Ge1 O8 Si3 (C2, monoclinic), +1.6% biaxial strain in the (001) plane, other dimensions held by HSE06@PBE → calculated minimum direct band gap 6.689 eV
Cr3 Ge1 (Pm-3m, cubic), -0.75% biaxial strain in the (111) plane by GGA-PBEsol → near-Fermi-level density of states (DOS, window half-width ≈ 0.2 eV) 1.411 states/eV per atom, average band velocity magnitude at E<sub>F</sub> 2.300 10⁵ m/s, strain energy E<sub>s</sub> 1.460 meV per atom, average in-plane stress (tensile positive) -2.431 GPa
Al8 P7 Sb1 (R3m, rhombohedral) by MACE-MPA-0 (machine-learned potential) → E<sub>f</sub> -0.55 eV atom⁻¹
cubic tungsten trioxide, -1.5% uniaxial strain along [111] by PET-MAD-S 1.6 (machine-learned potential) (remark: without LO-TO splitting) → highest Γ-point phonon frequency 568 cm^-1
Al3 As1 Ga2 N4 (Imm2, orthorhombic) by HSE03 → calculated band gap 0.00 eV
orthorhombic sodium hydroxide, -1.5% uniaxial strain along [100], other dimensions held by PET-OMAD-S (machine-learned potential) (remark: doubtful: it relaxed to a cell whose proportions differ from the given one's by over 8%) → strain energy E<sub>s</sub> 0.527 meV per atom, applied uniaxial stress (σ > 0 for tension) -1.271 GPa
Cu2 In1 O4 Sc1 (P-3m1, trigonal) by MACE-MPA-0 (machine-learned potential) → lowest optical-branch frequency at the BZ center (negative for an imaginary mode) 36.12 cm^-1
Mo2 Re1 S8 W1 (Imm2, orthorhombic) by optB88-vdW → near-Fermi-level density of states (DOS, window half-width ≈ 0.4 eV) 0.252 states/eV per atom
Y2GeSiO7 (Cm), +2% uniaxial strain along [001], other dimensions held by MACE-MPA-0+D3(BJ) (machine-learned potential) → strain energy E<sub>s</sub> 2.965 meV per atom, applied uniaxial stress (σ > 0 for tension) 3.422 GPa
niobium oxytribromide (NbOBr<sub>3</sub>) (C2/m, monoclinic) by r2SCAN meta-GGA (remark: doubtful: it includes the strain energy of another functional's geometry) → E<sub>f</sub> -1.67 eV atom⁻¹; vs expt.: NbOBr3 (phase not stated): formation enthalpy -179.3 kcal/mol (298 K)
F7 Li2 Mg1 Ni1 (Imma, orthorhombic) by PBE+U → magnetic moment per atom 0.00 μB/atom
Hf1 O6 Sn1 Sr2 (I4/m, tetragonal), +1% uniaxial strain along [110] by r2SCAN meta-GGA → atomic volume 13.5 Å³ per atom